First-principles data

compound; symmetry; system; functional; remark; result
WSi2; I4/mmm; free-standing 0.68 nm thick (110) film, 3 atomic layers, with 5.6 H atoms/nm² adsorbed in an ordered layer on the top face; r2SCAN; -; "z(H) − z(highest film atom) 1.62 angstrom; closest contact distance from adsorbed hydrogen to any tungsten atom 1.75 angstrom"
cubic Mo (molybdenum); #229; freestanding 1.78-nm-thick (110)-oriented thin film, 8 atomic layers thick, top surface covered by an ordered hydrogen overlayer at 7.1 atoms nm⁻²; r2SCAN; -; "z(H) − z(highest film atom) 1.05 angstrom; closest contact distance from adsorbed hydrogen to any molybdenum atom 1.94 angstrom"
tetragonal NbAs (niobium arsenide); #109; freestanding 1.77-nm-thick (001)-oriented thin film, thickness: 12 atomic layers, termination: asymmetric (Nb on top), adsorbate: H (ordered, top side only), coverage: 8.3 atoms/nm²; r2SCAN; magnetic here, unlike the bulk, perhaps spuriously; "z(H) − z(highest film atom) 1.15 angstrom; closest contact distance from adsorbed hydrogen to any niobium atom 2.08 angstrom"
TiN; Fm-3m; free-standing 0.64 nm thick (100) film, 3 atomic layers, with 5.6 H atoms/nm² adsorbed in an ordered layer on the top face; r2SCAN; the adsorbed layer is unstable against desorbing as molecules; "z(H) − z(highest film atom) 1.72 angstrom; closest contact distance from adsorbed hydrogen to any titanium atom 1.72 angstrom"
TiSi2; Fddd; free-standing 1.7 nm thick (001) film, with a the shortest axis and c the longest, 8 atomic layers, with 5.1 H atoms/nm² adsorbed in an ordered layer on the top face; r2SCAN; -; "z(H) − z(highest film atom) 1.16 angstrom; closest contact distance from adsorbed hydrogen to any silicon atom 1.66 angstrom; closest contact distance from adsorbed hydrogen to any titanium atom 1.99 angstrom"
cubic NiAl (nickel monoaluminide); #221; freestanding 3.04-nm-thick (110)-oriented thin film, 15 atomic layers thick, top surface covered by an ordered hydrogen overlayer at 8.6 atoms nm⁻²; r2SCAN; -; "z(H) − z(highest film atom) 0.90 angstrom; closest contact distance from adsorbed hydrogen to any nickel atom 1.71 angstrom; closest contact distance from adsorbed hydrogen to any aluminum atom 2.04 angstrom"
cubic IrAl; #221; freestanding 0.64-nm-thick (110)-oriented thin film, 3 atomic layers thick, top surface covered by an ordered hydrogen overlayer at 7.9 atoms nm⁻²; r2SCAN; -; "z(H) − z(highest film atom) 1.36 angstrom; closest contact distance from adsorbed hydrogen to any iridium atom 1.62 angstrom"
Rh; Fm-3m; free-standing 1.76 nm thick (111) film, 8 atomic layers, with 8 H atoms/nm² adsorbed in an ordered layer on the top face; r2SCAN; magnetic here, unlike the bulk, perhaps spuriously; "z(H) − z(highest film atom) 0.95 angstrom; closest contact distance from adsorbed hydrogen to any rhodium atom 1.82 angstrom"
CuAl2; I4/mcm; free-standing 0.75 nm thick (101) film, 12 atomic layers, both faces Al-terminated and cut 0.34 Å above the next Cu layer, with 4.3 H atoms/nm² adsorbed in an ordered layer on the top face; r2SCAN; -; "z(H) − z(highest film atom) 1.09 angstrom; closest contact distance from adsorbed hydrogen to any copper atom 1.68 angstrom; closest contact distance from adsorbed hydrogen to any aluminum atom 1.72 angstrom"